When the (10-10) facet of NiAs-type cobaltous sulfide in P6<sub>3</sub>/mmc, No. 194 (5.7 Å thick layer) is calculated with LDA, the density of states within about 0.2 eV of the Fermi energy is 1.109 states/eV per atom. We ran PBEsol on orthorhombic V<sub>11</sub>Mo in Immm, No. 71 (remark: without LO-TO splitting) and found that its highest Γ-point phonon frequency is 282 1/cm. We ran PET-OMAD-S (machine-learned potential) on irarsite (IrAsS) in P2<sub>1</sub>3, No. 198 and found that its heat of formation is -0.63 eV per atom. We ran PBEsol on tetragonal Zr<sub>5</sub>Ru in P4/mmm, No. 123 and found that its lowest Γ-point phonon frequency excluding acoustic modes (imaginary reported as negative) is 72.71 1/cm. We ran HISS on Pb substituting for Ga in Ca3Ga2P4 in C2/c (12.5% Pb) and found that its calculated energy gap between occupied and unoccupied states is 0.623 eV, its net magnetic moment of the simulation cell (spin only) is 1 μB and its largest local spin magnetic moment μ<sub>spin</sub> is 0.120 μB. When the (010) surface of Na2AuCoO4 in Amm2 (3.6 Å film) is calculated with r2SCAN (remark: not the ground state), the mean nearest-neighbor separation is 1.944 angstrom, the slab thickness d between the centres of the outermost atoms is 1.530 angstrom and the shortest interatomic contact is 1.817 angstrom. We ran HSE06 on the H<sub>O</sub> defect (4-fold site) in hexagonal lanthanum sesquioxide (1 of 27 replaced) (remark: doubtful) and found that its net magnetic moment of the simulation cell (spin only) is 1 μB. We ran rev-vdW-DF2 on orthorhombic IrPTe in Pbca, No. 61 and found that its calculated band gap is 0.90 eV. When the Se<sub>Te</sub><sup>0</sup> defect (site 1 of 2) in triclinic Ge<sub>6</sub>S<sub>3</sub>SeTe<sub>2</sub> in P1, No. 1 (24 atoms per supercell, pure elements as reference) is calculated with WC (remark: doubtful: it includes the strain energy of another functional's geometry), the defect formation enthalpy ΔH<sub>f</sub> is -0.48 eV. When the V<sub>Al</sub><sup>0</sup> defect in tetragonal Ti<sub>2</sub>NiAl in I4/mmm, No. 139 (periodic cell with 32 atoms) is calculated with HSE06, the density of states within about 0.4 eV of the Fermi energy is 0.688 states/eV per atom. When the (001) facet of monoclinic Y<sub>4</sub>CoPd in C2/c, No. 15 (7.6 Å thick layer) is calculated with r2SCAN+rVV10, the specific surface energy is 1.16 J/m^2. We ran PBEsol on the (110) facet of tetragonal HfAlC<sub>2</sub> in P4/mmm, No. 123 (11.3 Å thick layer) and found that its density of states within about 0.2 eV of the Fermi energy is 0.591 states/eV per atom. When the (001) surface of Pt2Ni in I41/amd (17.1 Å film) is calculated with MEAM (force field), the specific surface energy is 2.15 J/m^2. We ran HSE06 on the (100) surface of Rb2HgGeSe4 in I-4 (11.6 Å film) and found that its calculated band gap is 2.20 eV. When trigonal ordered Cs1.5Rb0.5KBi in P3m1, #156 is calculated with rMS-RPBEl, the calculated maximum bandgap in the neighbourhood of the Fermi energy is 0.320 eV and the calculated energy gap between occupied and unoccupied states is 0.320 eV. When the Ni<sub>Pt</sub> defect in trigonal Y<sub>3</sub>Pt<sub>2</sub>AuZn<sub>3</sub> in P31m, No. 157 (1 of 6 replaced) is calculated with r2SCAN-L (remark: doubtful: it includes the strain energy of another functional's geometry), the substitution energy is 1.73 eV. When the Si<sub>V</sub> defect in D022 VPt<sub>3</sub> (1 of 8 replaced) is calculated with HSE06 (remark: doubtful), the substitution energy is 1.17 eV. When MgSc3Ru2Ir2Zn4 in Cm is calculated with r2SCAN, the density of states within about 0.4 eV of the Fermi energy is 0.442 states/eV per atom and the Mg<sub>2</sub>RuIrZn<sub>2</sub>–Sc<sub>2</sub>RuIrZn<sub>2</sub> mixing energy (Amm2 endmembers as reference) is -23.51 meV atom⁻¹. When monoclinic RbNaMgO<sub>2</sub> in C2/c, No. 15 is calculated with PBEsol, the lowest Γ-point phonon frequency excluding acoustic modes (imaginary reported as negative) is 53.68 1/cm. We ran PBEsol on the Cl<sub>Se</sub> defect in tetragonal ordered Cd<sub>0.25</sub>Hg<sub>0.75</sub>Se in I-42m, No. 121 (1 of 16 replaced) (remark: doubtful: it includes the strain energy of another functional's geometry) and found that its substitution energy is -0.26 eV. We ran HSE06 on the Mg<sub>Zn</sub> defect in hexagonal NbIrZn in P-62m, No. 189 (1 of 9 replaced) and found that its density of states within about 0.4 eV of the Fermi energy is 0.585 states/eV per atom. We ran r2SCAN on a substitutional vanadium impurity at the Pd site in B20 PdAl (6.25% V doping) and found that its unit-cell parameter a is 4.877 angstrom, its mean dopant–neighbour distance over the 13 closest atoms is 2.810 angstrom and its per-atom volume change ΔV/V<sub>0</sub> is 0.787 %. We ran SevenNet-0 (machine-learned potential) on the (001) facet of orthorhombic Sc<sub>3</sub>SeS<sub>2</sub> in Immm, No. 71 (16.7 Å thick layer) and found that its specific surface energy is 0.96 J/m^2. We ran PBEsol+DMFT on Li substituting for Mn in CsMnAs in P4/nmm (1 in 8) and found that its maximum dynamically screened moment of a d shell in the paramagnetic state is 3.513 μB and its maximum instantaneous local moment of a d shell is 3.680 μB.